hexagonal BaSn5(11-20) (space group P6/mmm, no. 191), 10.7 Å film by DFT-PBEsol -> specific surface energy 0.5 J m⁻²
HfWN2 (space group P-6m2), (11-20) surface, 4.4 Å film by DFT-PBE -> specific surface energy 1.7 J m⁻²
tetragonal PtPdSi(100) (space group I-4m2, no. 119), 10.2 Å film by DFT-PBE (remark: doubtful) -> specific surface energy 1.2 J m⁻²
rhombohedral Cd4HgSSe4(11-20) (space group R3m, no. 160), 8.6 Å film by PET-OMat-S (machine-learned potential) -> specific surface energy 0.2 J m⁻²